r2SCAN+rVV10 gives the band of the bend of CH bonded to two C and Rh (mixed with the C-C stretch of CH bonded to two C and Rh; the highest in wavenumber of 6 such; 2 modes per cell) at the reacting site before the step C5H5* + H* → CpH (earlier: CpH dissociates at a bond to H) on clean Rh(111) (cell area 1.0 nm²) (remark: such values missed their lab check in r2SCAN+rVV10) a harmonic wavenumber of the lowest mode in the band of 1362 cm⁻¹ and a highest harmonic frequency in the band of 1386 cm⁻¹.
r2SCAN+rVV10 predicts that the band of the umbrella of CH3 bonded to Si (3 modes per cell) at the reacting site after the step O-H* + SiMe3(NMe2) → O-SiMe3* + HNMe2 on hydroxylated bixbyite Y2O3(111), with 3.1 bridging OH per nm² (1.9 nm² cell) (remark: such values missed their lab check in r2SCAN+rVV10; the product may have lower forms) has a harmonic wavenumber of the lowest mode in the band of 1243 cm⁻¹, a highest harmonic frequency in the band of 1276 cm⁻¹, a harmonic wavenumber ν̃ probed by a surface-normal electric field of 1264 cm⁻¹ and an ω_harm (E ∥ surface) of 1252 cm⁻¹.
r2SCAN+rVV10 predicts that the band of the antisymmetric deformation of GeH3 bonded to Ge (4 modes per cell) at the reacting site after the step Ge2H6(g) → GeH3* + GeH3* (at the two atoms of one dimer (bare Ge and bare Ge)) on Ge(001)-(2×1):H surface (termination intact outside the sites involved) (cell area 2.6 nm²) (remark: the product may have lower forms) has a harmonic wavenumber of the lowest mode in the band of 875 cm⁻¹ and a highest harmonic frequency in the band of 880 cm⁻¹.
r2SCAN+rVV10 gives the band of the bend of OH bonded to Si (mixed with the Si-O stretch of OH bonded to Si; the lower in wavenumber of 2 such; 2 modes per cell) at the reacting site after the step O-H* + SiMe3Cl → O-SiMe3* + HCl on a-SiO2 with 4.1 surface OH sites per nm² (cell area 1.5 nm²) (remark: such values missed their lab check in r2SCAN+rVV10; one small patch, and a learned potential made the glass; the product may have lower forms) a harmonic wavenumber of the lowest mode in the band of 894 cm⁻¹, a highest harmonic frequency in the band of 925 cm⁻¹, a harmonic wavenumber ν̃ probed by a surface-normal electric field of 895 cm⁻¹ and an ω_harm (E ∥ surface) of 916 cm⁻¹.
r2SCAN+rVV10 gives the band of the N-C stretch of CH2 bonded to C and N (mixed with the C-C stretch of CH3 bonded to C; the lower in wavenumber of 2 such; 2 modes per cell) at the reacting site after the step Hf(NEtMe)4 → Hf(NEtMe)3* + NEtMe* on unpassivated Si(100) reconstructed into asymmetric dimers with p(2×2) periodicity (cell area 1.2 nm²) (remark: the product may have lower forms) a harmonic wavenumber of the lowest mode in the band of 851 cm⁻¹ and a highest harmonic frequency in the band of 864 cm⁻¹.
r2SCAN+rVV10 predicts that the band of the bend of SiH bonded to three Si (2 modes per cell) at the reacting site before the step Cl* + H* → HCl(g) (at the two atoms of one dimer (Si-Cl and Si-H)) on otherwise clean Si0.75Ge0.25(001)-2×1 (cell area 2.4 nm²) has a harmonic wavenumber of the lowest mode in the band of 604 cm⁻¹ and a highest harmonic frequency in the band of 624 cm⁻¹.
r2SCAN+rVV10 predicts that the band of the symmetric C-H stretch of CH3 bonded to Si (2 modes per cell) at the reacting site after the step SiMe3Cl → SiMe3* + Cl* on bare α-Al2O3(0001) (1.4 nm² cell) (remark: such values missed their lab check in r2SCAN+rVV10; other bonds also changed, which the equation doesn't show; the product may have lower forms) has a harmonic wavenumber of the lowest mode in the band of 3001 cm⁻¹ and a highest harmonic frequency in the band of 3019 cm⁻¹.
r2SCAN+rVV10 predicts that the band of the rock of CH3 bonded to C (mixed with the rock of CH3 bonded to N; rock of CH2 bonded to C and N; the highest in wavenumber of 3 such; 2 modes per cell) at the reacting site after the step Hf(NEtMe)4 → Hf(NEtMe)3* + NEtMe* on Si3N4(0001) (β phase, clean surface) (cell area 1.5 nm²) (remark: such values missed their lab check in r2SCAN+rVV10; the product may have lower forms) has a harmonic wavenumber of the lowest mode in the band of 1214 cm⁻¹ and a highest harmonic frequency in the band of 1226 cm⁻¹.
r2SCAN+rVV10 predicts that the band of the umbrella of CH3 bonded to Mo and Si (mixed with the antisymmetric deformation of CH3 bonded to Mo and Si; 2 modes per cell) at the reacting site before the step F* + SiMe3* → SiMe3F (earlier: SiMe3F dissociates at its bond to F) on clean Mo(110) (cell area 1.1 nm²) (remark: such values missed their lab check in r2SCAN+rVV10) has a harmonic wavenumber of the lowest mode in the band of 1323 cm⁻¹ and a highest harmonic frequency in the band of 1342 cm⁻¹.
r2SCAN+rVV10 gives the band of the bend of IrH bonded to 9 Ir (2 modes per cell) at the reacting site before the step Cl* + H* → HCl (earlier: HCl dissociates at a bond to H) on clean Ir(111) (cell area 1.0 nm²) (remark: such values missed their lab check in r2SCAN+rVV10) a harmonic wavenumber of the lowest mode in the band of 424 cm⁻¹ and a highest harmonic frequency in the band of 457 cm⁻¹.
r2SCAN+rVV10 gives the band of the bend of OH bonded to Ga (5 modes per cell) at the reacting site before the step O-H* + MoO2Cl2 → O-MoO2Cl* + HCl on OH/H-terminated GaAs(110) (one OH on each surface Ga, one H on each surface As) (cell area 1.4 nm²) a harmonic wavenumber of the lowest mode in the band of 839 cm⁻¹ and a highest harmonic frequency in the band of 855 cm⁻¹.
r2SCAN+rVV10 gives the band of the antisymmetric deformation of CH3 bonded to Si (6 modes per cell) at the reacting site after the step O-H* + SiMe3(NMe2) → O-SiMe3* + HNMe2 on OH/H-terminated AlN(10-10) (one OH on each surface Al, one H on each surface N) (cell area 0.9 nm²) (remark: the product may have lower forms) a harmonic wavenumber of the lowest mode in the band of 1433 cm⁻¹ and a highest harmonic frequency in the band of 1466 cm⁻¹.
r2SCAN+rVV10 predicts that the band of the bend of CH bonded to two C and Ru (the 5th highest in wavenumber of 6 such; 7 modes per cell) at the reacting site after the step RuCp2 → C10H9Ru* + H* (RuCp2 dissociates at a C-H bond of a ring) on clean Ru(0001) (cell area 1.0 nm²) (remark: such values missed their lab check in r2SCAN+rVV10; the product may have lower forms) has a harmonic wavenumber of the lowest mode in the band of 819 cm⁻¹ and a highest harmonic frequency in the band of 908 cm⁻¹.
r2SCAN+rVV10 predicts that the band of the umbrella of CH3 bonded to Ga (2 modes per cell) at the reacting site before the step O-GaMe2* + H2O → O-GaMe(OH)* + CH4 (earlier: GaMe3 binds at O-H and loses Me as CH4) on a-InGaZnO4 with 6.9 surface OH sites per nm² (cell area 1.2 nm²) (remark: such values missed their lab check in r2SCAN+rVV10; one small patch, and a learned potential made the glass) has a harmonic wavenumber of the lowest mode in the band of 1208 cm⁻¹ and a highest harmonic frequency in the band of 1222 cm⁻¹.
r2SCAN+rVV10 predicts that the band of the rock of CH3 bonded to Si (the highest in wavenumber of 3 such; 3 modes per cell) at the reacting site after the step SiMe3(NMe2) → SiMe3* + NMe2* on W(110), with half a layer of O in threefold hollows (2×1) (1.1 nm² cell) (remark: such values missed their lab check in r2SCAN+rVV10; the product may have lower forms) has a harmonic wavenumber of the lowest mode in the band of 843 cm⁻¹ and a highest harmonic frequency in the band of 856 cm⁻¹.